First-principles data

a-InGaZnO4 (low density, 5.24 g/cc), O atom (bonded to 1 In, 1 Ga and 1 Zn; 2.99 Å from the defect) at interstitial H (charge -1; as a hydroxyl; nearest metals Zn at 2.4 Å, Zn at 2.4 Å, Ga at 2.6 Å, In at 2.9 Å and In at 3.5 Å) by DFT (r2SCAN) (remark: such values missed their lab check; a learned potential made the glass; it may ionize in a larger cell; metals trap two of the electrons, and in HSE06 such forms are almost never as stable as charge +1) -> quadrupole coupling C_Q of ¹⁷O 4.31 MHz, field-gradient asymmetry η 0.47